Calculated properties

We ran PBEsol on tetragonal BaMnAlIn2 (P4/mmm, tetragonal) and found that its frequency of the lowest Γ-point optical mode (negative values denote imaginary frequencies) is 65.61 cm^-1. We ran PBEsol on tetragonal Zr2IrCo (P4/mmm, tetragonal) and found that its frequency of the lowest Γ-point optical mode (negative values denote imaginary frequencies) is 109.9 cm^-1. When trigonal LaHfNbO6 (P312, trigonal) is calculated with MACE-MPA-0 (machine-learned potential), the frequency of the lowest Γ-point optical mode (negative values denote imaginary frequencies) is 52.31 cm^-1. When K3Nb2S11 (C2/c) is calculated with PBEsol, the frequency of the lowest Γ-point optical mode (negative values denote imaginary frequencies) is 23.90 cm^-1. When trigonal Ag3PrBi2 (P-3m1, trigonal) is calculated with MACE-MPA-0 (machine-learned potential), the frequency of the lowest Γ-point optical mode (negative values denote imaginary frequencies) is 45.95 cm^-1. When SrRuO3 (P63mc) is calculated with PBEsol, the frequency of the lowest Γ-point optical mode (negative values denote imaginary frequencies) is -109.8 cm^-1. When monoclinic RbGaP (C2/m, monoclinic) is calculated with PBEsol, the frequency of the lowest Γ-point optical mode (negative values denote imaginary frequencies) is 65.52 cm^-1. We ran PET-OMAD-S+D3(BJ) (machine-learned potential) on orthorhombic CBr4N2S3 (Pna21, orthorhombic) (at 3 GPa) and found that its frequency of the lowest Γ-point optical mode (negative values denote imaginary frequencies) is 42.52 cm^-1.